{"compound": "Fe10CoPd", "space_group": "C2/m", "system": "-2% uniaxial strain along [010]", "method": "r²SCAN+rVV10", "average DOS within approximately ±0.4 eV of the Fermi level [states/eV per atom]": 0.531, "DOS spin polarization near E_F [%]": -51.39, "largest local magnetic moment (spin contribution) [μ_B]": 3.015}
{"compound": "Ni3Ag6InSb", "space_group": "Cm", "system": "+1% uniaxial strain along [010]", "method": "LDA", "average DOS within approximately ±0.4 eV of the Fermi level [states/eV per atom]": 0.533}
{"compound": "Ni3GeTe2", "space_group": "P6_3/mmc", "method": "optB88-vdW", "average DOS within approximately ±0.4 eV of the Fermi level [states/eV per atom]": 0.587}
{"compound": "W5Ge3", "space_group": "I4/mcm", "system": "biaxially strained by -1% in the (001) plane", "method": "GGA-PBEsol", "average DOS within approximately ±0.4 eV of the Fermi level [states/eV per atom]": 0.631, "ΔE vs. the undeformed cell [meV per atom]": 4.694, "average in-plane stress (tensile positive) [GPa]": -4.697}
{"compound": "Cr2Te2BrI", "space_group": "Pmm2", "system": "without spin polarization", "method": "MS0", "average DOS within approximately ±0.4 eV of the Fermi level [states/eV per atom]": 1.021}
{"compound": "Mg3InHf4Co6", "space_group": "Pm", "method": "r²SCAN", "remark": "doubtful: the average over energy may be far from the value at the Fermi level itself, and can even change the other way", "average DOS within approximately ±0.4 eV of the Fermi level [states/eV per atom]": 0.801}
{"compound": "ScNbN2", "space_group": "P-3m1", "method": "BLYP", "average DOS within approximately ±0.4 eV of the Fermi level [states/eV per atom]": 0.206}
{"compound": "Co6NiTa2V2", "space_group": "P3m1", "system": "biaxially strained by -1.5% in the (0001) plane", "method": "HSEsol", "average DOS within approximately ±0.4 eV of the Fermi level [states/eV per atom]": 0.396}
{"compound": "HfZr3SiC2", "space_group": "Cmcm", "method": "r²SCAN+SOC", "average DOS within approximately ±0.4 eV of the Fermi level [states/eV per atom]": 0.431}
{"compound": "BaSb7O9", "space_group": "P4/mmm", "method": "HSE", "average DOS within approximately ±0.4 eV of the Fermi level [states/eV per atom]": 0.118}
{"compound": "CaRhAs", "space_group": "P213", "system": "at 4 GPa", "method": "vdW-DF-cx", "average DOS within approximately ±0.4 eV of the Fermi level [states/eV per atom]": 0.336}
{"compound": "DyCuPb", "space_group": "P4_2/mmc", "method": "r²SCAN", "average DOS within approximately ±0.4 eV of the Fermi level [states/eV per atom]": 1.068, "DOS spin polarization near E_F [%]": -42.40, "largest local magnetic moment (spin contribution) [μ_B]": 4.763, "ΔE relative to the F-43m configuration [meV per atom]": 221.3}